Computed values

NiFe [P4/nmm, #129], under biaxial strain of -1% in the (110) plane by DFT (PBE) -> density of states within about 0.2 eV of the Fermi level 0.885 states/eV per atom, mean Fermi velocity 3.073 10⁵ m/s, largest spin moment on one atom 2.630 μB, energy relative to the unstrained cell 1.113 meV/atom, mean in-plane stress, positive in tension -1.593 GPa; vs experiment: unstrained Fe0.5Ni0.5 (alloy, Fm-3m): ordered moment 2.54 μB (single crystal, for Fe, 300 K, disordered, neutron scattering)
BiVSe4 [Cmmm, #65], constrained to the BiNbSe4 lattice by DFT (PBEsol) -> density of states within about 0.2 eV of the Fermi level 0.739 states/eV per atom, spin polarisation near the Fermi level 46.52 %, largest spin moment on one atom 0.812 μB
Hf3Ge2 [P4/mbm, #127], under biaxial strain of -3% in the (110) plane by DFT (r2SCAN) -> density of states within about 0.2 eV of the Fermi level 0.601 states/eV per atom, energy relative to the unstrained cell 29.45 meV/atom, mean in-plane stress, positive in tension -8.612 GPa
SrFe2GeO6 [P4/mmm, #123], pressurized to 2 GPa by revPBE -> density of states within about 0.2 eV of the Fermi level 0.214 states/eV per atom, spin polarisation near the Fermi level -29.72 %, largest spin moment on one atom 2.697 μB
Sn2Si3 [Imm2], +1% biaxial strain in the (100) plane by DFT (PBEsol) -> density of states within about 0.2 eV of the Fermi level 0.069 states/eV per atom, energy relative to the unstrained cell 2.223 meV/atom, mean in-plane stress, positive in tension 1.351 GPa
V5CN4 [R-3m], at 6 GPa by DFT (LDA) -> density of states within about 0.2 eV of the Fermi level 0.718 states/eV per atom
hcp W by DFT (PBEsol) -> density of states within about 0.2 eV of the Fermi level 1.007 states/eV per atom
Ni2AgCuAl2 [Amm2, #38], under biaxial strain of +3.6% in the (001) plane by TPSS -> density of states within about 0.2 eV of the Fermi level 0.412 states/eV per atom
BaNi2GeAs [C2/m, #12], +2% [010] uniaxial strain, lateral dimensions fixed by DFT (PBE) -> density of states within about 0.2 eV of the Fermi level 0.645 states/eV per atom
fcc Rh by DFT (PBEsol) -> density of states within about 0.2 eV of the Fermi level 1.283 states/eV per atom, mean Fermi velocity 6.149 10⁵ m/s, shear modulus (Hill average) 171.3 GPa, Young's modulus (Hill average) 429.6 GPa, elastic constant C11 462.4 GPa, elastic constant C12 205.3 GPa; vs experiment: shear modulus 153 GPa, Young's modulus 372 GPa (fcc), C11 413 GPa (single crystal), C12 194 GPa (fcc, 300 K)
GdRu2Ge2 [I4/mmm, #139] by DFT (PBEsol) -> density of states within about 0.2 eV of the Fermi level 0.578 states/eV per atom, spin polarisation near the Fermi level -7.24 %, largest spin moment on one atom 6.803 μB
ordered Cd0.5Hg0.5Te [P4/mmm, #123] by DFT (r2SCAN) -> density of states within about 0.2 eV of the Fermi level 0.445 states/eV per atom, mean Fermi velocity 6.326 10⁵ m/s
NbCrCSi [R3m, #160], pressurized to 6 GPa by DFT (PBE) -> density of states within about 0.2 eV of the Fermi level 0.871 states/eV per atom, mean Fermi velocity 2.672 10⁵ m/s, spin polarisation near the Fermi level -15.63 %, largest spin moment on one atom 0.542 μB
MoCrB8 [C2/m, #12], pressurized to 9 GPa by DFT (PBEsol) -> density of states within about 0.2 eV of the Fermi level 0.095 states/eV per atom
delta-WN [P-6m2], +2.4% uniaxial strain along [1-100] by AM05 -> density of states within about 0.2 eV of the Fermi level 0.529 states/eV per atom, mean Fermi velocity 6.851 10⁵ m/s
HfRuTiN3 [Imm2] by revPBE -> density of states within about 0.2 eV of the Fermi level 0.377 states/eV per atom